Computed values

PNO (I212121) (-1.6% uniaxial strain along [100]) was studied in PBEsol (remark: without LO-TO splitting), where its ω_max(Γ) equals 1246 cm-1.

TiNbMoAl (P4mm) was studied in SevenNet-0 (machine-learned potential) (remark: without LO-TO splitting), where its ω_max(Γ) equals 253 cm-1.

NaSbSe₂ (R-3m) (-1.5% biaxial strain in the (11-20) plane) was studied in HSE06 (remark: without LO-TO splitting), where its ω_max(Γ) equals 198 cm-1.

Ti₆HfNb₂In₃ (Cmmm) (+2.4% biaxial strain in the (001) plane, other dimensions held) was studied in PBEsol (remark: without LO-TO splitting), where its ω_max(Γ) equals 231 cm-1.

Ta₂Nb₃V (R-3m) was studied in r2SCAN (remark: without LO-TO splitting), where its ω_max(Γ) equals 360 cm-1.

Within PBEsol, CdHgZnS₃ (P3m1) (remark: without LO-TO splitting) is found to have an ω_max(Γ) of 321 cm-1.

CaCrMnP2 (I-4m2) (+1.5% biaxial strain in the (100) plane) was studied in r2SCAN (remark: doubtful; without LO-TO splitting), where its ω_max(Γ) equals 380 cm-1.

PbCdSn₂Se₄ (P2/m) (-0.8% biaxial strain in the (001) plane) was studied in BEEF-vdW (remark: without LO-TO splitting), where its ω_max(Γ) equals 147 cm-1.

SnGe₅S₂Te₄ (Cm) (+2% uniaxial strain along [100], other dimensions held) was studied in PET-MAD-S 1.6 (machine-learned potential) (remark: without LO-TO splitting), where its ω_max(Γ) equals 223 cm-1.

Within PBEsol, Ag₂TlBiCl₆ (R3) (+3% biaxial strain in the (0001) plane) (remark: without LO-TO splitting) is found to have an ω_max(Γ) of 248 cm-1.

YScIn₂N₄ (I4/mmm) (at 16 GPa) was studied in HSE06 (remark: without LO-TO splitting), where its ω_max(Γ) equals 567 cm-1.

Within HSE06, HfAu₂ (P6/mmm) (remark: without LO-TO splitting) is found to have an ω_max(Γ) of 166 cm-1.

MgVRu2 (P4/mmm) was studied in PET-OMat-S (machine-learned potential) (remark: without LO-TO splitting), where its ω_max(Γ) equals 320 cm-1.

Within MACE-MPA-0+D3(BJ) (machine-learned potential), C₆N₆O₃ (P6₃/m) (at 1 GPa) (remark: doubtful: it relaxed to a cell whose proportions differ from the given one's by over 8%; without LO-TO splitting) is found to have an ω_max(Γ) of 2197 cm-1.

Within PET-OMat-S (machine-learned potential), CaIn₂SnO₆ (R3) (at 6 GPa) (remark: without LO-TO splitting) is found to have an ω_max(Γ) of 607 cm-1.

Within r2SCAN, Ba₄N₂HCl (R-3m) (remark: without LO-TO splitting) is found to have an ω_max(Γ) of 734 cm-1.